Simulation summary

| crystal | space group | method | remark | result |
|---|---|---|---|---|
| Zr3PN6 | Cmc21 | DFT (r2SCAN) | - | elastic modulus c11 395 GPa; elastic modulus c12 88.4 GPa; elastic modulus c13 157 GPa; elastic modulus c22 337 GPa; elastic modulus c23 141 GPa; elastic modulus c33 386 GPa |
| Ti2Ta4Al3C3 | C2/c | DFT (r2SCAN) | - | elastic modulus c11 365 GPa; elastic modulus c12 98.8 GPa; elastic modulus c13 106 GPa; elastic modulus c22 365 GPa; elastic modulus c23 107 GPa; elastic modulus c33 322 GPa |
| BaSbF7 | P-1 | DFT (r2SCAN) | - | elastic modulus c24 -5.4 GPa; elastic modulus c25 0.3 GPa; elastic modulus c26 2.6 GPa; elastic modulus c34 -1.6 GPa; elastic modulus c35 -1.8 GPa; elastic modulus c36 1.1 GPa |
| Ca6ZnIn5 | Cmmm | DFT (r2SCAN) | - | elastic modulus c11 80.0 GPa; elastic modulus c12 2.6 GPa; elastic modulus c13 30.1 GPa; elastic modulus c22 80.8 GPa; elastic modulus c23 29.3 GPa; elastic modulus c33 53.8 GPa |
| Ni2FeTi3(PO4)6 | R3 | r2SCAN+U | - | elastic modulus c11 240 GPa; elastic modulus c12 113 GPa; elastic modulus c13 90.8 GPa; elastic modulus c33 194 GPa; elastic modulus c44 51.0 GPa; elastic modulus c14 -0.6 GPa |
| Ag2HgSiSe2S2 | C2 | DFT (r2SCAN) | - | elastic modulus c11 64.2 GPa; elastic modulus c12 39.9 GPa; elastic modulus c13 37.5 GPa; elastic modulus c22 60.8 GPa; elastic modulus c23 43.8 GPa; elastic modulus c33 72.6 GPa |
| Ba2Pd6CuSi | C2/m | DFT (r2SCAN) | - | elastic modulus c44 30.7 GPa; elastic modulus c55 26.3 GPa; elastic modulus c66 32.5 GPa; elastic modulus c15 -0.4 GPa; elastic modulus c25 -15.2 GPa; elastic modulus c35 -2.0 GPa |
| Zr4Al | I4/m | DFT (r2SCAN) | - | elastic modulus c11 141 GPa; elastic modulus c12 75.3 GPa; elastic modulus c13 76.7 GPa; elastic modulus c33 124 GPa; elastic modulus c44 56.7 GPa; elastic modulus c66 43.9 GPa |
| Hf4Fe4Ge7 | I4/mmm | DFT (r2SCAN) | - | elastic modulus c11 279 GPa; elastic modulus c12 79.6 GPa; elastic modulus c13 60.6 GPa; elastic modulus c33 305 GPa; elastic modulus c44 74.1 GPa; elastic modulus c66 90.8 GPa |
| Li9Ge4 | Cmcm | DFT (r2SCAN) | - | elastic modulus c44 23.7 GPa; elastic modulus c55 23.6 GPa; elastic modulus c66 25.7 GPa |
| Ba2SrCaSb2O | Immm | r2SCAN+rVV10 | - | elastic modulus c11 80.4 GPa; elastic modulus c12 31.2 GPa; elastic modulus c13 24.2 GPa; elastic modulus c22 92.9 GPa; elastic modulus c23 19.1 GPa; elastic modulus c33 78.4 GPa |
| Hf2ZrFeCu2Al3 | Amm2 | DFT (r2SCAN) | - | elastic modulus c44 50.3 GPa; elastic modulus c55 103 GPa; elastic modulus c66 100 GPa |
| TaNbCrFe | P4mm | DFT (r2SCAN) | - | elastic modulus c11 339 GPa; elastic modulus c12 128 GPa; elastic modulus c13 119 GPa; elastic modulus c33 350 GPa; elastic modulus c44 57.3 GPa; elastic modulus c66 52.6 GPa |
| Ca4Mg3 | R-3 | DFT (r2SCAN) | - | elastic modulus c15 8.0 GPa |
| C20H12CuN2O4 | C2/c | r2SCAN+rVV10 | - | elastic modulus c11 58.2 GPa; elastic modulus c12 44.5 GPa; elastic modulus c13 9.4 GPa; elastic modulus c22 37.1 GPa; elastic modulus c23 11.4 GPa; elastic modulus c33 28.6 GPa |
| Pd2Ag3 | P4/mmm | DFT (r2SCAN) | - | elastic modulus c11 129 GPa; elastic modulus c12 130 GPa; elastic modulus c13 126 GPa; elastic modulus c33 132 GPa; elastic modulus c44 81.6 GPa; elastic modulus c66 83.4 GPa |
| MnAsTe4 | P2/m | r2SCAN+rVV10 | - | elastic modulus c44 17.7 GPa; elastic modulus c55 14.7 GPa; elastic modulus c66 8.3 GPa; elastic modulus c15 -5.5 GPa; elastic modulus c25 -0.1 GPa; elastic modulus c35 -10.9 GPa |
| Cu3(SeO3)2F2 | C2/m | r2SCAN+rVV10 | elastically unstable | elastic modulus c46 -17.6 GPa |
| BaYAgTe3 | Cmcm | r2SCAN+rVV10 | - | elastic modulus c11 80.1 GPa; elastic modulus c12 30.4 GPa; elastic modulus c13 20.0 GPa; elastic modulus c22 58.5 GPa; elastic modulus c23 24.6 GPa; elastic modulus c33 78.6 GPa |
| Ag3ZnF7 | Cm | DFT (r2SCAN) | - | elastic modulus c46 0.2 GPa |
| SbNSe | P21/c | r2SCAN+rVV10 | - | elastic modulus c44 16.9 GPa; elastic modulus c55 3.2 GPa; elastic modulus c66 1.3 GPa; elastic modulus c15 0.8 GPa; elastic modulus c25 -2.2 GPa; elastic modulus c35 -3.3 GPa |
| V6C3N | R3 | DFT (r2SCAN) | - | elastic modulus c15 2.6 GPa |
| Hf2V3Co | R-3m | DFT (r2SCAN) | - | elastic modulus c11 253 GPa; elastic modulus c12 117 GPa; elastic modulus c13 145 GPa; elastic modulus c33 257 GPa; elastic modulus c44 83.2 GPa; elastic modulus c14 11.8 GPa |
| Y6AuSe5 | C2/m | DFT (r2SCAN) | - | elastic modulus c44 59.9 GPa; elastic modulus c55 59.0 GPa; elastic modulus c66 44.1 GPa; elastic modulus c15 -19.9 GPa; elastic modulus c25 20.2 GPa; elastic modulus c35 -0.9 GPa |